DFT results

formula  symmetry  case  method  result
triclinic C$_9$H$_{13}$N$_3$O  P$\bar{1}$  -  r2SCAN + spin-orbit coupling  VB spin splitting 0.00 meV; VB spin-splitting coefficient α 0.00 eV Å; spin splitting of the conduction band 0.00 meV; CB spin-splitting coefficient α 0.00 eV Å
orthorhombic CeIrH$_3$  Cmcm  193Ir Mössbauer spectrum  r²SCAN  isomer shift at Ir nuclei with respect to a metallic Ir absorber 0.48 mm/s